| Formula | System | Method | Remark | ¹⁷O QCC (C_Q) [MHz] |
|---|---|---|---|---|
| melt-quenched amorphous InGaZnO4 (quench rate 3 K/ps) | O atom (bonded to 2 In and 2 Ga; 3.39 Å from the defect) at an O vacancy (charge 0; the missing O was bonded to 1 In, 1 Ga and 2 Zn; nearest metals Ga at 1.5 Å, Zn at 1.5 Å, In at 2.2 Å, Zn at 2.5 Å and Zn at 3.6 Å) | LAK on r2SCAN geometries | such values missed their lab check; a learned potential made the glass | -1.74 |